## layer-ordered Sc-substituted AlN (layered hexagonal, no buckling allowed, 25 cation% Sc in total, all in alternate basal planes), unstrained Al₃₆Sc₁₂N₄₈ supercell
HSE06 on r2SCAN+rVV10 geometries results
remark: not checked against measurements
energy above the wurtzite phase: 125.5 meV per formula unit